Computed values

formula	functional	C-F distance in the transition state (breaking bond) [Å]	magnitude of the transition state's imaginary frequency (rigid slab) [cm-1]	net Bader charge on the adsorbate in the transition state [e]	zero-point correction to the forward barrier [eV]
decomposition of surface-bound CF2CO to surface-bound CFCO and fluorine adatom on Ru(0001)	rev-vdW-DF2	1.95	268	-1.10	-0.05